Crystal & Space group & Method & Result \\
\hline
Ca2Rh4CuAs3 & P-4m2, tetragonal & r²SCAN & principal EFG component Vzz at the Ca site 0.63 ×10²¹ V/m²; EFG asymmetry (Ca) 0.79; unsigned quadrupole coupling constant (QCC) of Ca 0.620 MHz; highest nuclear quadrupole resonance frequency of calcium 0.124 MHz; principal EFG component Vzz at the Cu site -0.56 ×10²¹ V/m²; EFG asymmetry (Cu) 0.00 \\
Rb2NpPuSe4 & P2/m, monoclinic & r²SCAN+rVV10 & magnetization 0.41 T \\
Na2TiO2S & C2/c, monoclinic & HSE06 & computed smallest direct band-gap energy Eg,dir 3.89 eV; computed band gap including spin-orbit coupling 3.89 eV \\
Ba2Mn3(SeO3)6 & P2_1/c, monoclinic & r²SCAN+U & elastic stiffness C11 103 GPa; elastic stiffness C12 45.5 GPa; elastic stiffness C13 31.7 GPa; elastic stiffness C22 113 GPa; elastic stiffness C23 33.0 GPa; elastic stiffness C33 46.1 GPa \\
Rb2AcSbTe4 & P2/m, monoclinic & r²SCAN+rVV10 & shortest Sb–Te bond length 3.13 angstrom; shortest Ac–Te bond length 3.31 angstrom; shortest Rb–Te bond length 3.59 angstrom \\
LaRu2GaC & Cmcm, orthorhombic & r²SCAN & elastic stiffness C11 207 GPa; elastic stiffness C12 97.3 GPa; elastic stiffness C13 134 GPa; elastic stiffness C22 245 GPa; elastic stiffness C23 107 GPa; elastic stiffness C33 215 GPa \\
Ag5AuF6 & C2/m, monoclinic & r²SCAN & hole eff. mass (5° from [10−1]) 1.4 m_0; hole effective mass along the b axis 1.5 m_0; hole eff. mass (2° from [101]) 5.9 m_0 \\
MnAu3 & Pmmn, orthorhombic & r²SCAN & atomic volume 17.0 Å^3/atom \\